First-principles data

Within r2SCAN with spin–orbit coupling, rhombohedral lanthanum magnesium tin oxide La2MgSnO6 [No. 148] is found to have a r2SCAN band gap with spin-orbit coupling of 4.99 eV. Within DFT (r2SCAN), tetragonal calcium lanthanum indium nitride Ca2La2In2N [No. 141] is found to have a C11 of 110 GPa, a C12 of 30.1 GPa, a C13 of 32.4 GPa, a C33 of 80.7 GPa, a C44 of 38.6 GPa and a C66 of 31.3 GPa.